DFT results

formula & system & method & remark & result \\
\hline
Si$_{0.5}$Ge$_{0.5}$(100) with each Si–Ge dimer capped by OH at Si and H at Ge, alternating sides along the row & etch step (*Ge)2(*GeH)Si(OH) + HF(g) + HF(g) → (*Ge)2SiF(OH) + *GeH2 + HF(g) (HF breaking the Si-Ge dimer bond, with a second HF as the proton's relay), Si site, starting coordination 1 O (1.66 Å) + 3 Ge (2.39, 2.39, 2.46 Å), rupture of the 2.46 Å bond, lateral cell area 1.22 nm² & transition-state theory on r2SCAN+rVV10 & this method missed its lab check on barriers; a higher saddle may lie on the way; one random arrangement of the alloy & log10 of the rate constant of crossing the barrier in s⁻¹ (from the adsorbed state, 25 °C) -11.1; log10 of the rate constant of crossing the barrier in s⁻¹ (from the adsorbed state, 250 °C) -0.9; log10 of the rate constant of crossing the barrier in s⁻¹ (from the adsorbed state, 600 °C) 4.6 \\
OH-functionalized amorphous SiO$_{2}$ (4.1 groups/nm²) & reaction O-H* + O-SnMe(NMe2)2* → (O)2SnMe(NMe2)* + HNMe2 (later ligand exchange; following O-H* + SnMe(NMe2)3 → O-SnMe(NMe2)2* + HNMe2; the grafted Sn is bonded to one O of the surface), periodic cell with a 1.45 nm² cross section & transition-state theory on HSE06-D3(BJ)//r2SCAN+rVV10 with a ωB97M-V cluster correction & r2SCAN+rVV10 missed its lab check on barriers; a higher saddle may lie on the way; one patch of a glass that a learned potential made; the products lie above the transition state & log10 of the rate constant of crossing the barrier in s⁻¹ (100 °C) 5.5; log10 of the rate constant of crossing the barrier in s⁻¹ (200 °C) 6.9; log10 of the rate constant of crossing the barrier in s⁻¹ (300 °C) 7.8; log10 of the rate constant of crossing the barrier in s⁻¹ (400 °C) 8.4 \\